formula  case  method  remark  result
bare Ru(0001)  reaction Hf(NMe2)4 → Hf(NMe2)3* + NMe2* (Hf(NMe2)4 = tetrakis(dimethylamido)hafnium) at a full inhibitor layer of 1,2,4-triazole (bound by triazole → C2H3N3*; 3.8 per nm²), less one molecule per cell,, 1.57 nm² cell  optB88-vdW//r2SCAN+rVV10  not checked against measurements; the inhibitors move aside, over an unknown barrier  reaction energy from the separated reactants to the adsorbed products -1.60 eV
*MoF₆ + *B → *MoF₅ + *BF on Mo(111)  -  rev-vdW-DF2  this method puts whole depositions too far uphill  surface reaction energy ΔE, each adsorbate in its own cell -2.24 eV